MgGa2Br8 (C2/m) was studied in r²SCAN+rVV10, where its formation energy from the elements equals -1.13 eV atom⁻¹.
ScRh₄PtP (#123) was studied in r²SCAN, where its formation energy from the elements equals -0.78 eV atom⁻¹.
Within r²SCAN, TiMnFeCo (#216) is found to have a formation energy from the elements of -0.17 eV atom⁻¹.
Within r²SCAN, Ru₂OsIr₃Be₂ (#123) is found to have a formation energy from the elements of -0.26 eV atom⁻¹.
Within r²SCAN, Ru₂BeSi (#225) is found to have a formation energy from the elements of -0.56 eV atom⁻¹.
Ga₇Ge₂Sb₉H₂ (#38) was studied in r²SCAN, where its formation energy from the elements equals -0.11 eV atom⁻¹.
Within r²SCAN+rVV10, cubic perovskite barium metasilicate is found to have a formation energy from the elements of -2.83 eV atom⁻¹. Experimentally, BaSiO3 (P212121) has a formation enthalpy of -3.3655 eV/atom (298 K).
La₉Pt₇ (#148) was studied in r²SCAN, where its formation energy from the elements equals -1.11 eV atom⁻¹.
Within PBEsol, Pd₂PtH₂ (#160) is found to have a formation energy from the elements of -0.11 eV atom⁻¹.
Within r²SCAN+rVV10, P₂O₃S₂ (#150) is found to have a formation energy from the elements of -1.34 eV atom⁻¹.
Cs2ZrCl6 (Fm-3m) was studied in r²SCAN, where its formation energy from the elements equals -2.33 eV atom⁻¹. As measured, it has a formation enthalpy of -1992 kJ/mol, or -2.294 eV/atom (298 K).
Within PBEsol, SrRhHgH (#187) is found to have a formation energy from the elements of -0.42 eV atom⁻¹.